DFT (LDA) run on Bi4SeS3Cl4 (#6) finished: computed energy gap = 1.55 eV
DFT-r2SCAN run on WC-type MoN (P-6m2), (11-20) surface, 4.3 Å film finished: computed energy gap = 0.00 eV; vs observed: bulk MoN (phase not stated): band gap 0 eV (a metal, no gap)
HSE06+D3(BJ) run on Zn2PI (#160), 2D sheet, 1L finished: computed energy gap = 2.05 eV
HSE06@PBE run on (010) ordered Sn0.5Ge0.5O2 surface (#18), 10.2 Å thick layer finished: computed energy gap = 2.94 eV